Computed values

According to r2SCAN+rVV10 with HSE06 band edges, PbO(001) (litharge structure) with a Pt(001) overlayer has a Schottky barrier to the conduction band of 0.92 eV. As measured, Pt on PbO has a Schottky barrier for electrons of 0.95 eV (300 K). According to r2SCAN+rVV10, P63/mmc Pt2B(10-10) on P-1 Ca2V2O7(001) (remark: this method failed a lab check: work of separation) has a work of separation of 1.43 J/m2. At the r2SCAN+rVV10 level, a rhombohedral Zr3O(11-23)/orthorhombic NiSi(111) stack shows a work of separation of 4.60 J/m2, a minimum atom–atom distance between film and substrate of 1.95 angstrom and a contact potential across the interface of -0.62 eV. According to r2SCAN meta-GGA, the InGaAs2(001)/ScAs interface has an areal energy density of the interface of 1.22 J/m2.